Dilute vanadium substituting for Y in YB12 (Fm-3m) was studied in r²SCAN, where its solution energy at the solubility limit equals 2.81 eV, its solute misfit volume equals -5.2 Å³ per solute atom and its solute magnetic moment equals 1.1 Bohr magnetons.
Within r2SCAN+rVV10, iron dissolved at low concentration in tiemannite (HgSe) (remark: it replaces Hg) is found to have a solution energy at the solubility limit of 0.39 eV, a solute misfit volume of -14.0 Å³ per solute atom and a solute magnetic moment of 3.4 Bohr magnetons.
Aluminum dissolved at low concentration in Ti4CN3 (Pm-3m) was studied in r²SCAN (remark: it replaces Ti), where its solution energy at the solubility limit equals 0.97 eV and its solute misfit volume equals -1.8 Å³ per solute atom.
A dilute Ag solute in Mo2C (Pbcn) was studied in r²SCAN (remark: it replaces Mo), where its solution energy at the solubility limit equals 2.69 eV and its solute misfit volume equals 2.8 Å³ per solute atom.
Bismuth dissolved at low concentration in Zr3Te (I-4) was studied in r²SCAN (remark: it replaces Te), where its solution energy at the solubility limit equals 0.00 eV and its solute misfit volume equals 4.4 Å³ per solute atom.
Within r²SCAN, silicon dissolved at low concentration in Ta3AlC2 MAX phase (remark: it replaces Al) is found to have a solution energy at the solubility limit of 0.52 eV and a solute misfit volume of -2.8 Å³ per solute atom.
Within r²SCAN, silicon dissolved at low concentration in Ti8ON7 (Fm-3m) (remark: it replaces Ti) is found to have a solution energy at the solubility limit of 3.61 eV and a solute misfit volume of -3.3 Å³ per solute atom.
Within r²SCAN, sulfur dissolved at low concentration in Cu3Sn (P63/mmc) (remark: it replaces Sn) is found to have a solution energy at the solubility limit of 1.59 eV and a solute misfit volume of -2.5 Å³ per solute atom.
Silicon dissolved at low concentration in YNi2Al3 (P6/mmm) was studied in r²SCAN (remark: it replaces Al), where its solution energy at the solubility limit equals 0.38 eV and its solute misfit volume equals -3.9 Å³ per solute atom.
Palladium dissolved at low concentration in FeB-type TiSi (Pnma) was studied in r²SCAN (remark: it replaces Ti), where its solution energy at the solubility limit equals 1.45 eV and its solute misfit volume equals 0.8 Å³ per solute atom.
Iridium dissolved at low concentration in Ti3Te4 (C2/m) was studied in r2SCAN+rVV10 (remark: it replaces Te), where its solution energy at the solubility limit equals 1.99 eV and its solute misfit volume equals -13.1 Å³ per solute atom.
Within r2SCAN+rVV10, tungsten dissolved at low concentration in SrCuBi (P63/mmc) (remark: it replaces Cu) is found to have a solution energy at the solubility limit of 4.21 eV, a solute misfit volume of 13.8 Å³ per solute atom and a solute magnetic moment of 2.5 Bohr magnetons.
Within r²SCAN, lanthanum dissolved at low concentration in V12Al3C8 (P63/mcm) (remark: it replaces Al) is found to have a solution energy at the solubility limit of 3.01 eV and a solute misfit volume of 12.5 Å³ per solute atom.
Within r²SCAN, manganese dissolved at low concentration in NiPtZn3Sn2 (P63/mmc) (remark: it replaces Zn) is found to have a solution energy at the solubility limit of 0.07 eV, a solute misfit volume of 1.3 Å³ per solute atom and a solute magnetic moment of 3.8 Bohr magnetons.
Dilute O substituting for B (O_B) in Mg2NiRh5B2 (P4/mbm) was studied in r²SCAN, where its solution energy at the solubility limit equals 4.75 eV and its solute misfit volume equals 3.0 Å³ per solute atom.
Manganese dissolved at low concentration in Rh2Al5 (P63/mmc) was studied in r²SCAN (remark: it replaces Rh), where its solution energy at the solubility limit equals 0.41 eV, its solute misfit volume equals -0.9 Å³ per solute atom and its solute magnetic moment equals 2.4 Bohr magnetons.
Manganese dissolved at low concentration in Heusler Rh2CuSn was studied in r²SCAN (remark: it replaces Cu), where its solution energy at the solubility limit equals -0.07 eV, its solute misfit volume equals 2.7 Å³ per solute atom and its solute magnetic moment equals 4.0 Bohr magnetons.
Antimony dissolved at low concentration in Cr2N (P-31m) was studied in r²SCAN (remark: it replaces Cr), where its solution energy at the solubility limit equals 4.30 eV and its solute misfit volume equals 11.9 Å³ per solute atom.
Dilute B substituting for C (B_C) in Nb3GaC (Cmcm) was studied in r²SCAN, where its solution energy at the solubility limit equals 0.46 eV and its solute misfit volume equals 2.5 Å³ per solute atom.
Copper dissolved at low concentration in ScGe (Cmcm) was studied in r²SCAN (remark: it replaces Ge), where its solution energy at the solubility limit equals 0.88 eV and its solute misfit volume equals -0.8 Å³ per solute atom.
Antimony dissolved at low concentration in Fe3C-type Pt3Si was studied in r²SCAN (remark: it replaces Si), where its solution energy at the solubility limit equals 0.73 eV and its solute misfit volume equals 9.7 Å³ per solute atom.
Cobalt dissolved at low concentration in pyrochlore iridate Y2Ir2O7 was studied in r²SCAN (remark: it replaces Ir), where its solution energy at the solubility limit equals 0.17 eV, its solute misfit volume equals -5.8 Å³ per solute atom and its solute magnetic moment equals 0.1 Bohr magnetons.
Within r²SCAN, a dilute V solute in Pt2Si (I4/mmm) (remark: it replaces Si) is found to have a solution energy at the solubility limit of 0.89 eV, a solute misfit volume of 4.0 Å³ per solute atom and a solute magnetic moment of 1.2 Bohr magnetons.
Bismuth dissolved at low concentration in CaIrO3 (Cmcm) was studied in r²SCAN (remark: it replaces Ca), where its solution energy at the solubility limit equals 0.58 eV and its solute misfit volume equals 4.2 Å³ per solute atom.